Calculated properties

Q: What does PBEsol + Landauer transport give for the hcp Ru (11-21)[1-100] symmetrical tilt grain boundary containing Sc (sitting substitutionally on Ru positions, solute excess counted as 4.77 solute atoms per nm²) (remark: the same calculation in r2SCAN missed its lab check on pure metals' clean boundaries; may not be converged)?
A: The ΔRA relative to the clean boundary is 0.278 fΩ m², the area-normalized resistance is 0.676 fΩ m², the mean probability of electron backscattering at the interface is 51.4 % and the Landauer conductance per unit area is 0.7603 ×10¹⁵ S/m².

Q: What does PBEsol + Landauer transport give for interstitial B at the Σ7 (321)[-111] symmetric tilt grain boundary in CsCl-type RuAl (3.0 solute atoms per nm²) (remark: the same calculation in r2SCAN missed its lab check on pure metals' clean boundaries; the solute changed the boundary's structure; may not be converged)?
A: The ΔRA relative to the clean boundary is 0.15 fΩ m², the area-normalized resistance is 1.22 fΩ m², the mean probability of electron backscattering at the interface is 62.5 % and the Landauer conductance per unit area is 0.5131 ×10¹⁵ S/m².

Task: estimate the LAK + Landauer transport result for interstitial H solute at the Σ9 symmetric tilt grain boundary with boundary plane (221) and tilt axis [1-10] in the CsCl-type phase of NiAl (boundary loaded with 1.35 solute atoms per nm²) (remark: the same calculation in r2SCAN missed its lab check on pure metals' clean boundaries; a lower structure may exist; may not be converged).
Answer: ΔRA relative to the clean boundary -0.010 fΩ m², area-normalized resistance 1.17 fΩ m², mean probability of electron backscattering at the interface 55.4 % and Landauer conductance per unit area 0.4720 ×10¹⁵ S/m²

Task: estimate the r²SCAN + Landauer transport result for W at the Σ9 (221)[1-10] symmetric tilt grain boundary in fcc Cu (sitting substitutionally on Cu positions, solute excess counted as 5.21 solute atoms per nm²) (remark: this method missed its lab check on pure metals' clean boundaries; may not be converged).
Answer: ΔRA relative to the clean boundary 0.867 fΩ m², area-normalized resistance 1.12 fΩ m², mean probability of electron backscattering at the interface 56.0 % and Landauer conductance per unit area 0.5016 ×10¹⁵ S/m²

Q: What does r²SCAN + Landauer transport give for interstitial H at the 52.2° Σ75 asymmetric GB in bcc Mo with (3 -4 0)/(2 -11 10) planes (ML-potential energy ranking 24 of 210 (1 = lowest energy), solute loading 0.67 atoms per nm²) (remark: this method missed its lab check on pure metals' clean boundaries)?
A: The ΔRA relative to the clean boundary is 0.024 fΩ m², the area-normalized resistance is 0.969 fΩ m², the R̄ (incident from (3 -4 0) grain) is 53.6 %, the R̄ (incident from (2 -11 10) grain) is 52.9 % and the Landauer conductance per unit area is 0.5501 ×10¹⁵ S/m².

Task: estimate the r²SCAN + Landauer transport result for H at the Σ5 (310)[001] symmetric tilt grain boundary in fcc Ir (interstitial, 4.28 solute atoms per nm²) (remark: this method missed its lab check on pure metals' clean boundaries; may not be converged).
Answer: ΔRA relative to the clean boundary 0.017 fΩ m², area-normalized resistance 0.806 fΩ m², mean probability of electron backscattering at the interface 62.2 % and Landauer conductance per unit area 0.7716 ×10¹⁵ S/m²

Task: estimate the LAK + Landauer transport result for C at the asymmetric 31° grain boundary (-5 -3 4)/(-3 2 1) in θ-CuAl2 (lowest arrangement found, 5.44 solute atoms per nm²) (remark: the same calculation in r2SCAN missed its lab check on pure metals' clean boundaries; the solute changed the boundary's structure; a lower structure may exist).
Answer: ΔRA relative to the clean boundary 0.376 fΩ m², area-normalized resistance 1.41 fΩ m², R̄ (incident from (-5 -3 4) grain) 57.4 %, R̄ (incident from (-3 2 1) grain) 56.0 % and Landauer conductance per unit area 0.4022 ×10¹⁵ S/m²

Q: What does PBEsol + Landauer transport give for the fcc Rh Σ11 (113)[1-10] symmetric tilt GB with O at the boundary (interstitial solute, 1.19×10¹⁴ atoms/cm²) (remark: the same calculation in r2SCAN missed its lab check on pure metals' clean boundaries; may not be converged)?
A: The ΔRA relative to the clean boundary is 0.044 fΩ m², the area-normalized resistance is 0.245 fΩ m², the mean probability of electron backscattering at the interface is 36.6 % and the Landauer conductance per unit area is 1.490 ×10¹⁵ S/m².